According to RPBE, H diffusion along the coincidence interface of Ru(0001) with Al-terminated α-Al2O3(0001) (commensurate 3:1 interface supercell, rotated 30°, Al2O3 strained -1.6%/-1.6%) (remark: the same calculation in r2SCAN missed its lab check; an idealized interface; some host atoms leave their sites in the lowest form; the cell's two interfaces act on each other across the thin layer) has a ΔE(H_i) relative to the most stable H state there of 0.00 eV.